the elementary step Cu(acac)2* → Cu(acac)* + acac* on Al-terminated θ-CuAl₂(001) with 5.5 C₂H₅ nm⁻² preadsorbed (1.83 nm² cell, acac: acetylacetonate) was studied in RPBE//rev-vdW-DF2 (remark: the surface itself rearranges; the layer rearranges into a higher form than its reference, and a lower one may exist; an adsorbed state may be short-lived; it may split as it lands; the reactant is unbound in this method, so this means little; the top lies below the separated reactants or products), where its activation barrier relative to the adsorbed reactant equals -0.53 eV.
Within rev-vdW-DF2, Ru(2,3-dimethylbutadiene)(CO)₃* → Ru(CO)₃* + 2,3-dimethylbutadiene* on Ru(101̄5) (dmbd: 2,3-dimethylbutadiene) (remark: this method missed its lab check; it probably has a faster way to split; DFT didn't follow the whole path) is found to have an activation barrier relative to the adsorbed reactant of 0.56 eV and a transition-state energy relative to the gas-phase reactant of -4.29 eV.
the elementary step NO* → N* + O* on the (100) surface of HfN with mixed Hf/N termination was studied in rev-vdW-DF2 (remark: this method missed its lab check; the path may rise further; only an estimate, as no saddle converged), where its activation barrier relative to the adsorbed reactant equals 0.27 eV.
the bond scission of adsorbed CHCHCCHCO that gives CHCHCCHC* and O* on iridium (100) was studied in rev-vdW-DF2 (remark: this method missed its lab check), where its activation barrier relative to the adsorbed reactant equals 1.09 eV.
Within RPBE//rev-vdW-DF2, the reaction cyclo[CCHCHCHCH]* → cyclo[CCCHCHCH]* + H* on Al/Cu-terminated η2-CuAl(001) (axes b < c < a) is found to have an activation barrier relative to the adsorbed reactant of 1.91 eV.
Within r2SCAN+rVV10//rev-vdW-DF2, Cl loss from Al(CH₃)₂Cl* to give Al(CH₃)₂* and Cl* on the Al-terminated (110) facet of Al₃Ta already carrying 15.1 F adatoms per nm² (1.4 nm² cell) (remark: the same calculation in rev-vdW-DF2 missed its lab check on clean surfaces' barriers; the surface itself rearranges; the layer rearranges into a lower form than its reference; the layer has a lower arrangement that the search missed; counts from the reactant's rearranged layer; the search may have missed a lower arrangement of the layer; may include a further rebuilding of the surface) is found to have an activation barrier relative to the adsorbed reactant of 0.06 eV.
Within optB88-vdW//rev-vdW-DF2, the elementary step SiH₃N(CH₃)₂(ads) → N(CH₃)₂(ads) + SiH₃(ads) on MnP-structured RhSi(011) (cell axes b < a < c) terminated by Si, at Si precoverage of 12.6 nm⁻² (1.58 nm² cell) (remark: the same calculation in rev-vdW-DF2 missed its lab check on clean surfaces' barriers; the surface itself rearranges; the search may have missed a lower arrangement of the layer; DFT didn't follow the whole path) is found to have an activation barrier relative to the adsorbed reactant of 0.38 eV, a reverse activation barrier from the separately adsorbed products of 0.93 eV and a transition-state energy relative to the gas-phase reactant of -0.48 eV.
Within rev-vdW-DF2, the reaction C2H5* → CH3* + CH2* on Al-terminated NiAl(100) (remark: this method missed its lab check) is found to have an activation barrier relative to the adsorbed reactant of 1.72 eV.
Within rev-vdW-DF2, the reaction cyclo[CH(Si)CHCHCHCH]* → (Cp)* + Si* on Si-terminated Mo5Si3(110) (remark: this method missed its lab check) is found to have an activation barrier relative to the adsorbed reactant of 0.90 eV.
the reaction Pt(PF3)* → Pt* + PF3* on Si-terminated PtSi(011) (axes b < a < c) precovered with 12.7 Pt per nm² (1.58 nm² cell) was studied in optB88-vdW//rev-vdW-DF2 (remark: the same calculation in rev-vdW-DF2 missed its lab check on clean surfaces' barriers; the surface itself rearranges; the layer rearranges into a lower form than its reference; an adsorbed state may be short-lived; the layer has a lower arrangement that the search missed; the barrier may be far too high, as the path may not begin at the reactant's lowest pose; counts from the reactant's rearranged layer; the top may be too high, as its layer is in a higher form than the reactant's; the layer is metastable; only an estimate, as no saddle converged), where its activation barrier relative to the adsorbed reactant equals 0.56 eV.
the reaction AlH2(N(CH3)2)* → AlH2* + N(CH3)2* on Al-terminated D023-ZrAl3(110) was studied in optB88-vdW//rev-vdW-DF2 (remark: the same calculation in rev-vdW-DF2 missed its lab check), where its activation barrier relative to the adsorbed reactant equals 0.80 eV and its transition-state energy relative to the gas-phase reactant equals -1.67 eV.
Within RPBE//rev-vdW-DF2, Ti(N(CH₃)₂)4* ⟶ Ti(N(CH₃)₂)3* + N(CH₃)₂* over Si/Ti-terminated Ti₅Si₃(0001) (remark: the program warned about an electronic state) is found to have an activation barrier relative to the adsorbed reactant of 0.97 eV and a transition-state energy relative to the gas-phase reactant of 0.46 eV.